Formula & System & Method & Remark & std. dev. over sites, vertical level vs. VBM, 0 → +1 [eV] & std. dev. over sites, vertical level vs. VBM, -2 → -3 [eV] \\
\hline
amorphous silicon-nitrogen (42.9 at.% Si and 57.1 at.% N) & substitutional iridium impurity at the silicon site & HSE06 & this method missed its lab check in oxides; a learned potential made the glass; often inside a band & 0.14 & 0.44 \\